First-principles data

[PBEsol] SrAsH [R3m], (0001) in-plane biaxial strain of +1.5%, no out-of-plane cell relaxation: CBM effective mass = 0.36 m₀
[PET-OMat-S (machine-learned potential)] Ga₂AlP₃ [C222]: GH = 49.02 GPa, E_Hill = 121.4 GPa, VRH Poisson's ratio = 0.238, estimated Vickers hardness (empirical correlation) = 7.403 GPa, polycrystalline longitudinal elastic wave velocity vl = 6.439 km s⁻¹, polycrystalline transverse sound velocity = 3.776 km s⁻¹
[PBEsol] Co₆PtNi [C2/m], +2.4% axial strain in the [100] direction: D(E) averaged from about 0.2 eV below to about 0.2 eV above EF = 1.101 states/eV per atom, spin polarization near EF = -70.46 %, largest single-site spin moment (m_max) = 1.746 μ_B, E(ε) − E(0) = 5.037 meV per atom, tension-positive uniaxial stress = 5.772 GPa
[rev-vdW-DF2] 1T-zirconium ditelluride [P3̄m1]: D(E) averaged from about 0.2 eV below to about 0.2 eV above EF = 0.339 states/eV per atom, mean Fermi speed = 4.791 10⁵ m/s
[r2SCAN+D3(BJ)] TaNTe [P4/nmm]: mean atomic volume = 18.6 Å³ per atom
[PBEsol] InCrO2 [C2/m], -1.5% biaxial strain in the (010) plane: net magnetic moment μ = 0.00 μB/atom
[PBEsol] Ag₄In₃Sn₂Sb [P3m1]: mean atomic volume = 23.4 Å³ per atom
[HSE06] Na₅CuO₂Te [P4/mmm]: calculated electronic band gap = 2.65 eV
[mTASK] CuFeBr₂I₂ [P1], biaxially strained by +2% in the (001) plane: net magnetic moment μ = 0.00 μB/atom
[BLYP] Fe2S3 [C2/m] (remark: doubtful: it includes the strain energy of another functional's geometry): formation energy = -0.25 eV/atom
[r2SCAN+D3(BJ)] BCl3 [P63/m], at 8 GPa: elastic stiffness constant C33 = 79.64 GPa, elastic stiffness constant C44 = 15.06 GPa, VRH Poisson's ratio = 0.293
[MACE-MPA-0 (machine-learned potential)] RuCo₂PdNi₄ [Pmmm]: GH = 104.5 GPa, E_Hill = 267.5 GPa, VRH Poisson's ratio = 0.280, polycrystalline longitudinal elastic wave velocity vl = 5.943 km s⁻¹, polycrystalline transverse sound velocity = 3.284 km s⁻¹, ΘD (elastic) = 475.8 K
[PBEsol+DMFT] Fe2C [I4/mcm], at 4 GPa: highest long-lived on-site d-electron moment in the paramagnetic (PM) phase = 0.755 μ_B, max. instantaneous d moment = 1.903 μ_B, quasiparticle mass enhancement = 2.067
[r2SCAN] TiTa₅NiPt [Pmm2]: formation energy = -0.32 eV/atom
[HSE06] Hf4ZnGaN2 [P-6m2]: calculated electronic band gap = 0.00 eV
[PBEsol] AlB₂N₂P [P3m1], 2 GPa (remark: doubtful: the gap is so narrow that the bands may be crossed or inverted): calculated electronic band gap = 0.05 eV
[MACE-MPA-0 (machine-learned potential)] Ag₂InGaO₄ [P312]: formation energy = -1.26 eV/atom
[optB86b-vdW] carbon diselenide (CSe₂) [P4₂/mnm]: bulk modulus = 6 GPa
[SCAN+rVV10] Nb₃VS₈ [P6̄m2] (remark: doubtful: a missing or small moment may come from starting with too little spin, or none): D(E) averaged from about 0.4 eV below to about 0.4 eV above EF = 0.577 states/eV per atom, spin polarization near EF = 1.58 %
[HSE06] corundum-type indium oxide [R3̄c], -4.5% strain along [11̄00], no Poisson relaxation: average nearest-neighbor distance = 2.086 Å, shortest In–neighbor distance in the first coordination shell = 2.085 Å, longest In–neighbour distance in the first coordination sphere = 2.241 Å
[PBEsol] Sr2PtLi [R3m] (remark: without LO-TO splitting): top zone-centre optical mode = 416 cm^-1
[PET-OMat-S (machine-learned potential)] La₂NiAl₄Ge₂ [I4/mmm]: bulk modulus = 72 GPa
[PET-OMat-S (machine-learned potential)] VNi₃Se₄ [Imm2]: mean atomic volume = 19.6 Å³ per atom
[PBEsol] ScAgIn₂ [Fm3̄m]: mean atomic volume = 20.5 Å³ per atom
[LDA] CsCaP [P4/nmm]: CBM effective mass = 0.49 m₀
[PBEsol] Ba₃Au₄In₂ [C2/m], -0.8% axial strain in the [010] direction: mean atomic volume = 28.2 Å³ per atom
[MS2] Cr₄Mo₃ [C2/m], biaxially strained by +2.25% in the (001) plane: R(589 nm) = 62.30 %, refractive index at a wavelength of 589 nm = 4.070, extinction coefficient k at 589 nm = 4.181, refractive index at a wavelength of 193 nm = 0.706, extinction coefficient k at 193 nm = 2.814
[PBEsol] Ta3NbW2Cu2 [Pmm2]: D(E) averaged from about 0.2 eV below to about 0.2 eV above EF = 0.851 states/eV per atom
[PET-MAD-S 1.6 (machine-learned potential)] CuPo [F4̄3m]: mean atomic volume = 27.4 Å³ per atom
[SCAN0] BaS [P63/mmc], +6.75% shear strain between [0001] and [11-20]: calculated Eg (direct) = 4.032 eV; vs observed: unstrained BaS (NaCl type, Fm-3m): smallest direct gap 3.94 eV (single crystal, 2 K, direct gap at X point)
[PBEsol] Fe₂Co₃PdNi₂ [Cmmm] (remark: without LO-TO splitting): top zone-centre optical mode = 286 cm^-1
[PET-OMAD-S+D3(BJ) (machine-learned potential)] MgZn₃Se₃Te [P3m1] (remark: without LO-TO splitting): top zone-centre optical mode = 314 cm^-1